[r2SCAN meta-GGA] tetragonal MnZnN2 (space group I-42d, #122): volumetric mass density = 5.48 g cm⁻³, signed distance to the hull of all other phases (positive above) = 82 meV atom⁻¹, E_coh per atom = 3.79 eV/atom, electronic DOS g(EF) = 0.35 per eV per atom
[DFT (PBE)] rhombohedral ULaSe2 (space group R-3m, #166): volumetric mass density = 8.51 g cm⁻³, signed distance to the hull of all other phases (positive above) = 65 meV atom⁻¹, E_coh per atom = 5.40 eV/atom, electronic DOS g(EF) = 1.99 per eV per atom
[r2SCAN meta-GGA] Rh2VSi (space group I4/mmm): volumetric mass density = 9.00 g cm⁻³, E_coh per atom = 5.73 eV/atom
[PBE+U] rhombohedral Mn5O8 (space group R-3m, #166): volumetric mass density = 4.59 g cm⁻³ [experiment: Mn5O8 (monoclinic, C2/m): density 4.85 g/cm³ (293 K)]
[r2SCAN meta-GGA] SrNi2Ga3 (space group P6/mmm): volumetric mass density = 6.85 g cm⁻³, signed distance to the hull of all other phases (positive above) = 111 meV atom⁻¹, E_coh per atom = 3.66 eV/atom, electronic DOS g(EF) = 0.68 per eV per atom
[r2SCAN meta-GGA] rhombohedral Sn3CdAu (space group R-3m, #166): volumetric mass density = 7.56 g cm⁻³, signed distance to the hull of all other phases (positive above) = 50 meV atom⁻¹, E_coh per atom = 2.92 eV/atom, electronic DOS g(EF) = 0.28 per eV per atom
[r2SCAN meta-GGA] cubic InCdNiLi (space group F-43m, #216): volumetric mass density = 7.71 g cm⁻³, signed distance to the hull of all other phases (positive above) = 26 meV atom⁻¹, E_coh per atom = 2.64 eV/atom, electronic DOS g(EF) = 0.35 per eV per atom
[r2SCAN+U] NaMoF6 (space group C2/m): volumetric mass density = 2.92 g cm⁻³, signed distance to the hull of all other phases (positive above) = -29 meV atom⁻¹
[r2SCAN meta-GGA] SrAlGeF (space group P3m1): volumetric mass density = 4.14 g cm⁻³, signed distance to the hull of all other phases (positive above) = 119 meV atom⁻¹, E_coh per atom = 4.31 eV/atom
[r2SCAN meta-GGA] Li3Bi-type Na3N: volumetric mass density = 2.42 g cm⁻³, signed distance to the hull of all other phases (positive above) = 422 meV atom⁻¹
[r2SCAN meta-GGA] orthorhombic ZrMn2Se4 (space group Cmmm, #65): volumetric mass density = 5.37 g cm⁻³, signed distance to the hull of all other phases (positive above) = 43 meV atom⁻¹, E_coh per atom = 4.35 eV/atom
[DFT (PBE)] CsGaS2 (space group Fddd): volumetric mass density = 3.34 g cm⁻³, signed distance to the hull of all other phases (positive above) = -60 meV atom⁻¹, E_coh per atom = 3.44 eV/atom
[r2SCAN meta-GGA] orthorhombic Sn2NiLa (space group Cmcm, #63): volumetric mass density = 7.67 g cm⁻³, signed distance to the hull of all other phases (positive above) = -25 meV atom⁻¹, E_coh per atom = 4.47 eV/atom, electronic DOS g(EF) = 0.47 per eV per atom
[r2SCAN+rVV10] rhombohedral HfCs2Te6 (space group R32, #155): volumetric mass density = 4.89 g cm⁻³, signed distance to the hull of all other phases (positive above) = 132 meV atom⁻¹, E_coh per atom = 3.32 eV/atom
[DFT (PBE)] monoclinic Na3O2H2Br (space group P21/m, #11): volumetric mass density = 1.88 g cm⁻³, E_coh per atom = 3.29 eV/atom
[DFT (PBE)] LuNiAl2 (space group Cmcm): volumetric mass density = 6.99 g cm⁻³, signed distance to the hull of all other phases (positive above) = -39 meV atom⁻¹, E_coh per atom = 4.59 eV/atom, electronic DOS g(EF) = 0.42 per eV per atom